Calculated properties

HSE06 gives the (100) surface of CdZn4S3Te2 in Imm2 (8.1 Å film) an EA of 3.5 eV.